A sheet of Bi2SSeTe (R3m) (1 layer) was studied in HSE06@PBE (remark: doubtful), where its ionization energy equals 6.30 eV.